DFT results

HI on CH<sub>2</sub>CHCH<sub>2</sub>-precovered Rh(111) (3.0 CH<sub>2</sub>CHCH<sub>2</sub>/nm²) (lateral cell area: 1.01 nm²) was studied in rev-vdW-DF2 (remark: an adsorbed state may be short-lived), where its shortest bond from adsorbate I to surface Rh equals 2.65 Å and its I-H bond length within the adsorbate equals 1.72 Å.